DFT results

1. hydroxylated m-HfO2(-111) surface (OH coverage: 2.3 nm⁻² terminal, 2.3 nm⁻² bridging), band of the Hf-O stretch of O bonded to three Hf and Si (mixed with the skeletal bend at Si bonded to two Cl, two O and Si; one mode per cell) at the reacting site after the step O-H* + Si2Cl6 → O-Si(SiCl3)Cl2* + HCl (SiCl3 = trichlorosilyl), A_cell = 1.3 nm²: r²SCAN+rVV10 (remark: the product may have lower forms; less sure, as it couples to atoms that were held) share of the named motion in the band 41 %
2. β-Si3N4(0001) with 6.0 NH2 and 6.0 NH per nm², band of the rock of CH3 bonded to N (mixed with the antisymmetric deformation of CH3 bonded to N; the highest in wavenumber of 3 such; one mode per cell) at the reacting site after the step N-Hf(NH2)(NMe2)2* + NH3 → N-Hf(NH2)2(NMe2)* + HNMe2 (earlier: Hf(NMe2)4 binds at N-H and loses NMe2 as HNMe2, then NH3 replaces the grafted group's NMe2 with NH2, releasing HNMe2), 1.5 nm² cell: r²SCAN+rVV10 (remark: the product may have lower forms) share of the named motion in the band 70 %
3. OH-terminated α-cristobalite SiO2(101) with 4.9 single Si-OH groups per nm², band of the bend of CH bonded to two C and Ru (mixed with the C-C stretch of CH bonded to two C and Ru; the 3rd highest in wavenumber of 5 such; 2 modes per cell) at the reacting site before the step O-Ru(C5H5)* + H2O → O-Ru(OH)* + CpH (earlier: RuCp2 binds at O-H and loses Cp as CpH), A_cell = 1.6 nm²: r²SCAN+rVV10 share of the named motion in the band 77 %